V_N center near the BN (hexagonal)/WSe2 (monolayer) interface, 1.9 Å into the h-BN from interface 1
functional: TASK
remark: one site in one model; shallow levels aren't counted; includes a wider rearrangement of the stack
charge state stable throughout the bandgap of single-layer WSe2: 1 e